HSE06 ΔSCF on r2SCAN geometries gives a hydroxyl's O at interstitial H (charge +1) in a-InGaO (In:Ga = 3:1) (remark: a learned potential made the glass; some sites aren't minima in HSE06; some sites include a lasting rearrangement of the glass) a 1-standard-deviation spread of the O 1s XPS chemical shift over 16 sites of 0.30 eV.

LAK ΔSCF on r2SCAN geometries gives the O atom (of those within 4 Å) whose 1s level changes most at an O vacancy holding one H (charge -1; with two electrons trapped on metals) in a-InGaO (In:Ga = 1:2) (remark: not checked against measurements; a learned potential made the glass; some sites may ionize in a larger cell; most sites are probably less stable than at charge +1) a 1-standard-deviation spread of the O 1s XPS chemical shift over 5 sites of 0.44 eV.

HSE06 ΔSCF on r2SCAN geometries predicts that a hydroxyl's O at interstitial H (charge +1) in a-InGaO (In:Ga = 1:5) (remark: a learned potential made the glass; some sites include a lasting rearrangement of the glass) has a 1-standard-deviation spread of the O 1s XPS chemical shift over 8 sites of 0.23 eV.

LAK ΔSCF on r2SCAN geometries predicts that the O atom (of those within 4 Å) whose 1s level changes most at an O vacancy holding one H (charge +1) in amorphous InGaZnO4 of low density (5.53 g/cm³) (remark: not checked against measurements; a learned potential made the glass; some sites aren't minima in HSE06; some sites include a lasting rearrangement of the glass) has a 1-standard-deviation spread of the O 1s XPS chemical shift over 24 sites of 0.52 eV.

LAK ΔSCF on r2SCAN geometries gives the O atom (of those within 4 Å) whose 1s level changes most at an O vacancy holding one H (charge +1) in a-InGaZnO (In:Ga:Zn = 3:1:1) (remark: not checked against measurements; a learned potential made the glass; some sites include a lasting rearrangement of the glass) a 1-standard-deviation spread of the O 1s XPS chemical shift over 12 sites of 0.42 eV.

HSE06 ΔSCF on r2SCAN geometries predicts that the O atom (of those within 4 Å) whose 1s level changes most at interstitial H (charge -1) in a-InGaZnO (In:Ga:Zn = 10:1:1) (remark: not checked against measurements; a learned potential made the glass; some sites include a lasting rearrangement of the glass; most sites probably have a lower form) has a 1-standard-deviation spread of the O 1s XPS chemical shift over 15 sites of 0.50 eV.

r2SCAN ΔSCF predicts that a hydroxyl's O at interstitial H (charge +1) in a-InGaZnO (In:Ga:Zn = 2:2:1) (remark: a learned potential made the glass; some sites include a lasting rearrangement of the glass) has a 1-standard-deviation spread of the O 1s XPS chemical shift over 32 sites of 0.36 eV.

r2SCAN ΔSCF predicts that a hydroxyl's O at interstitial H (charge +1) in a-InGaZnO (In:Ga:Zn = 2:1:3) (remark: a learned potential made the glass; some sites include a lasting rearrangement of the glass) has a 1-standard-deviation spread of the O 1s XPS chemical shift over 8 sites of 0.46 eV.

LAK ΔSCF on r2SCAN geometries predicts that a hydroxyl's O at interstitial H (charge -1; with two electrons trapped on metals) in a-InGaZnO (In:Ga:Zn = 5:1:3) (remark: a learned potential made the glass; most sites may ionize in a larger cell; some sites aren't minima in HSE06; most sites include a lasting rearrangement of the glass; most sites are probably less stable than at charge +1) has a 1-standard-deviation spread of the O 1s XPS chemical shift over 16 sites of 0.52 eV.

r2SCAN ΔSCF predicts that the O atom (of those within 4 Å) whose 1s level changes most at interstitial H (charge -1) in a-InZnO (In:Zn = 1:1) (remark: not checked against measurements; a learned potential made the glass; some sites may ionize in a larger cell; some sites include a lasting rearrangement of the glass; most sites probably have a lower form) has a 1-standard-deviation spread of the O 1s XPS chemical shift over 16 sites of 0.33 eV.

LAK ΔSCF on r2SCAN geometries predicts that the O atom (of those within 4 Å) whose 1s level changes most at an O vacancy holding one H (charge +1) in amorphous In-Ga-Zn oxide (In:Ga:Zn = 1:1:4) (remark: not checked against measurements; a learned potential made the glass; some sites include a lasting rearrangement of the glass) has a 1-standard-deviation spread of the O 1s XPS chemical shift over 12 sites of 0.42 eV.

r2SCAN ΔSCF gives a hydroxyl's O at interstitial H (charge -1; with two electrons trapped on metals) in amorphous In-Ga-Zn oxide (In:Ga:Zn = 1:4:1) (remark: a learned potential made the glass; some sites may ionize in a larger cell; some sites include a lasting rearrangement of the glass; most sites are probably less stable than at charge +1) a 1-standard-deviation spread of the O 1s XPS chemical shift over 8 sites of 0.51 eV.

r2SCAN ΔSCF predicts that the O atom (of those within 4 Å) whose 1s level changes most at interstitial H (charge -1) in a-InGaZnO (In:Ga:Zn = 5:1:6) (remark: not checked against measurements; a learned potential made the glass; some sites include a lasting rearrangement of the glass; most sites probably have a lower form) has a 1-standard-deviation spread of the O 1s XPS chemical shift over 16 sites of 0.39 eV.

r2SCAN ΔSCF gives a hydroxyl's O at an O vacancy holding two H (charge +2) in a-InGaZnO (In:Ga:Zn = 2:1:2) (remark: a learned potential made the glass; some sites aren't minima in HSE06) a 1-standard-deviation spread of the O 1s XPS chemical shift over 4 sites of 0.30 eV.

HSE06 ΔSCF on r2SCAN geometries predicts that the O atom (of those within 4 Å) whose 1s level changes most at interstitial H (charge -1) in a-GaZnO (Ga:Zn = 1:2) (remark: not checked against measurements; a learned potential made the glass; some sites include a lasting rearrangement of the glass; most sites probably have a lower form) has a 1-standard-deviation spread of the O 1s XPS chemical shift over 8 sites of 0.26 eV.

r2SCAN ΔSCF predicts that the O atom (of those within 4 Å) whose 1s level changes most at an O vacancy (charge +2) in a-InGaZnO (In:Ga:Zn = 2:3:1) (remark: not checked against measurements; a learned potential made the glass; some sites include a lasting rearrangement of the glass) has a 1-standard-deviation spread of the O 1s XPS chemical shift over 7 sites of 0.38 eV.

LAK ΔSCF on r2SCAN geometries predicts that the O atom (of those within 4 Å) whose 1s level changes most at an O vacancy holding one H (charge -1; with two electrons trapped on metals) in amorphous Ga-Zn oxide (Ga:Zn = 1:1) (remark: not checked against measurements; a learned potential made the glass; most sites are probably less stable than at charge +1) has a 1-standard-deviation spread of the O 1s XPS chemical shift over 6 sites of 0.62 eV.

HSE06 ΔSCF on r2SCAN geometries predicts that the O atom (of those within 4 Å) whose 1s level changes most at an O vacancy (charge +2) in a-InZnO (In:Zn = 1:5) (remark: not checked against measurements; a learned potential made the glass; some sites include a lasting rearrangement of the glass) has a 1-standard-deviation spread of the O 1s XPS chemical shift over 8 sites of 0.53 eV.

HSE06 ΔSCF on r2SCAN geometries gives the O atom (of those within 4 Å) whose 1s level changes most at an O vacancy holding one H (charge +1) in amorphous In2O3 (remark: not checked against measurements; a learned potential made the glass; some sites include a lasting rearrangement of the glass) a 1-standard-deviation spread of the O 1s XPS chemical shift over 12 sites of 0.33 eV.

HSE06 ΔSCF on r2SCAN geometries predicts that the O atom (of those within 4 Å) whose 1s level changes most at an O vacancy holding one H (charge +1) in a-GaZnO (Ga:Zn = 5:1) (remark: not checked against measurements; a learned potential made the glass; some sites include a lasting rearrangement of the glass) has a 1-standard-deviation spread of the O 1s XPS chemical shift over 6 sites of 0.69 eV.

LAK ΔSCF on r2SCAN geometries gives the O atom (of those within 4 Å) whose 1s level changes most at an O vacancy (charge +2) in amorphous In-Zn oxide (In:Zn = 5:1) (remark: not checked against measurements; a learned potential made the glass; some sites aren't minima in HSE06; some sites include a lasting rearrangement of the glass) a 1-standard-deviation spread of the O 1s XPS chemical shift over 8 sites of 0.31 eV.

HSE06 ΔSCF on r2SCAN geometries predicts that a hydroxyl's O at interstitial H (charge -1; with two electrons trapped on metals) in a-GaZnO (Ga:Zn = 2:1) (remark: a learned potential made the glass; most sites include a lasting rearrangement of the glass; most sites are probably less stable than at charge +1) has a 1-standard-deviation spread of the O 1s XPS chemical shift over 6 sites of 0.52 eV.

r2SCAN ΔSCF gives the O atom (of those within 4 Å) whose 1s level changes most at interstitial H (charge -1) in a-InGaZnO (In:Ga:Zn = 1:3:6) (remark: not checked against measurements; a learned potential made the glass; some sites include a lasting rearrangement of the glass; most sites probably have a lower form) a 1-standard-deviation spread of the O 1s XPS chemical shift over 16 sites of 0.51 eV.

LAK ΔSCF on r2SCAN geometries gives a hydroxyl's O at interstitial H (charge -1; with two electrons trapped on metals) in amorphous In-Ga-Zn oxide (In:Ga:Zn = 1:3:2) (remark: a learned potential made the glass; some sites may ionize in a larger cell; some sites include a lasting rearrangement of the glass; most sites are probably less stable than at charge +1) a 1-standard-deviation spread of the O 1s XPS chemical shift over 21 sites of 0.46 eV.

r2SCAN ΔSCF predicts that the O atom (of those within 4 Å) whose 1s level changes most at an O vacancy (charge +2) in glassy Ga₂O₃ (remark: not checked against measurements; a learned potential made the glass; some sites aren't minima in HSE06; some sites include a lasting rearrangement of the glass) has a 1-standard-deviation spread of the O 1s XPS chemical shift over 16 sites of 0.25 eV.

LAK ΔSCF on r2SCAN geometries gives the O atom (of those within 4 Å) whose 1s level changes most at an O vacancy holding one H (charge +1) in amorphous In-Ga-Zn oxide (In:Ga:Zn = 3:1:2) (remark: not checked against measurements; a learned potential made the glass; some sites aren't minima in HSE06; some sites include a lasting rearrangement of the glass) a 1-standard-deviation spread of the O 1s XPS chemical shift over 19 sites of 0.42 eV.

r2SCAN ΔSCF gives the O atom (of those within 4 Å) whose 1s level changes most at an O vacancy holding one H (charge -1; with two electrons trapped on metals) in a-InZnO (In:Zn = 1:2) (remark: not checked against measurements; a learned potential made the glass; most sites may ionize in a larger cell; most sites are probably less stable than at charge +1) a 1-standard-deviation spread of the O 1s XPS chemical shift over 4 sites of 0.62 eV.

HSE06 ΔSCF on r2SCAN geometries gives a hydroxyl's O at an O vacancy holding two H (charge +2) in amorphous In-Ga oxide (In:Ga = 1:1) (remark: a learned potential made the glass; some sites aren't minima in HSE06) a 1-standard-deviation spread of the O 1s XPS chemical shift over 4 sites of 0.13 eV.

HSE06 ΔSCF on r2SCAN geometries predicts that the O atom (of those within 4 Å) whose 1s level changes most at interstitial H (charge -1) in amorphous In-Zn oxide (In:Zn = 2:1) (remark: not checked against measurements; a learned potential made the glass; some sites aren't minima in HSE06; most sites probably have a lower form) has a 1-standard-deviation spread of the O 1s XPS chemical shift over 8 sites of 0.29 eV.

HSE06 ΔSCF on r2SCAN geometries predicts that a hydroxyl's O at interstitial H (charge +1) in a-InGaZnO (In:Ga:Zn = 4:1:1) (remark: a learned potential made the glass; some sites aren't minima in HSE06; some sites include a lasting rearrangement of the glass) has a 1-standard-deviation spread of the O 1s XPS chemical shift over 16 sites of 0.42 eV.

HSE06 ΔSCF on r2SCAN geometries gives a hydroxyl's O at interstitial H (charge -1; with two electrons trapped on metals) in a-GaZnO (Ga:Zn = 1:5) (remark: a learned potential made the glass; some sites may ionize in a larger cell; most sites include a lasting rearrangement of the glass; most sites are probably less stable than at charge +1) a 1-standard-deviation spread of the O 1s XPS chemical shift over 8 sites of 0.55 eV.

r2SCAN ΔSCF gives the O atom (of those within 4 Å) whose 1s level changes most at an O vacancy holding one H (charge -1; with two electrons trapped on metals) in amorphous In-Ga-Zn oxide (In:Ga:Zn = 3:2:1) (remark: not checked against measurements; a learned potential made the glass; most sites may ionize in a larger cell; some sites include a lasting rearrangement of the glass; most sites are probably less stable than at charge +1) a 1-standard-deviation spread of the O 1s XPS chemical shift over 6 sites of 0.35 eV.